Simulation summary

| Compound | Symmetry | Case | Method | Result |
|---|---|---|---|---|
| Sr2SbVO6 | Pm, No. 6 | +1% axial strain in the [100] direction | GGA-PBE | density of states N(E) averaged over approximately EF ± 0.2 eV 0.169 states/eV per atom; spin polarization near EF 71.20 %; maximum site-projected spin moment 0.629 μ_B; elastic strain energy 0.371 meV atom⁻¹; σ (uniaxial, tension positive) 0.817 GPa |
| In7AlAs8 | Pmm2 | +3% biaxial strain in the (001) plane | r²SCAN | distance from As to its farthest first-shell neighbor 2.685 Å; out-of-plane strain normal to (001) -3.323 % |